Within DFT (r2SCAN), YSc2Au3 in P4/mmm, #123 is found to have a ΔEf of -0.89 eV/atom. Within DFT-PBEsol, Mg3ZnS3Te in R3m, #160 (using the Cd3ZnS3Te cell parameters) (remark: without LO-TO splitting) is found to have an ω_max(Γ) of 309 cm-1. Within DFT (r2SCAN), CoPdSi4 in R-3m, #166 is found to have a ρ of 5.476 g/cm^3, a mean nearest-neighbor separation of 2.317 Å, a lattice parameter along the a axis of 3.864 Å, a length of lattice vector c of 19.54 Å and a Pd-site bond length averaged over the 8 nearest neighbours of 2.469 Å. Within BEEF-vdW, AgCuSb in F-43m, #216 is found to have a density of states within about 0.2 eV of the Fermi energy of 0.366 states/eV per atom and a mean Fermi velocity ⟨vF⟩ of 9.298 10⁵ m/s. WC-type VN was studied in PET-OMAD-S (machine-learned potential), where its modulus of rigidity (Hill average) equals 258.0 GPa, its Young's modulus E in the Hill approximation equals 605.5 GPa, its single-crystal elastic constant C11 equals 615.0 GPa, its single-crystal elastic constant C12 equals 124.1 GPa, its single-crystal elastic constant C13 equals 126.2 GPa and its single-crystal elastic constant C33 equals 820.7 GPa. Experimentally, VN (Fm-3m) has a shear modulus of 159 GPa (isotropic average). Experimentally, VN (NaCl type, Fm-3m) has a Young's modulus of 357 GPa. Au2GeSe3 in Cc, #9 was studied in MACE-MPA-0 (machine-learned potential), where its modulus of rigidity (Hill average) equals 10.63 GPa, its Young's modulus E in the Hill approximation equals 27.48 GPa, its Voigt-Reuss-Hill Poisson ratio ν_VRH equals 0.292, its isotropic aggregate VP equals 2.197 km/s, its aggregate shear-wave velocity VS equals 1.191 km/s and its θD^el equals 133.6 K. Sr2Ag in I4/mmm was studied in PET-OMAD-S (machine-learned potential), where its atomic volume equals 35.9 A^3/atom. Within MACE-MPA-0 (machine-learned potential), Zr4LiCu in Cmmm, #65 is found to have a ΔEf of -0.01 eV/atom. Within DFT (r2SCAN), Cs5AuO2Te in P4/mmm, #123 is found to have a ΔEf of -1.19 eV/atom. Mg3ZnSi2O8 in P-3m1, #164 was studied in r2SCAN+rVV10 (remark: doubtful), where its reciprocal of the direction-averaged inverse hole effective mass equals 1.906 m0. Within CHGNet 0.3.0 (machine-learned potential), Mn2CoIn in F-43m (-1% biaxial strain in the (111) plane) (remark: not the ground state) is found to have a strain energy per atom of 1.551 meV atom⁻¹ and a mean in-plane normal stress in the tension-positive convention of -1.763 GPa. AlB2-type ScB2 in P6/mmm (-1.6% biaxial strain in the (0001) plane) was studied in DFT (LDA), where its density of states within about 0.2 eV of the Fermi energy equals 0.310 states/eV per atom, its mean Fermi velocity ⟨vF⟩ equals 6.103 10⁵ m/s, its strain energy per atom equals 8.803 meV atom⁻¹ and its mean in-plane normal stress in the tension-positive convention equals -9.448 GPa. Within HSE06+D3(BJ), N3SO2F in Cc, #9 (pressurized to 1.5 GPa) (remark: without LO-TO splitting) is found to have an ω_max(Γ) of 2366 cm-1. CaZnGa6 in P4/mmm was studied in PET-OMat-S (machine-learned potential), where its min. optical phonon freq. at Γ (imag. as negative) equals -47.36 cm-1. Within TASK, FeB-type HfSi in Pnma (+1.5% biaxial strain in the (100) plane, other dimensions held) is found to have a density of states within about 0.2 eV of the Fermi energy of 0.189 states/eV per atom. Within DFT (r2SCAN), Ti4AsInN2 in P-6m2 is found to have a ΔEf of -1.33 eV/atom.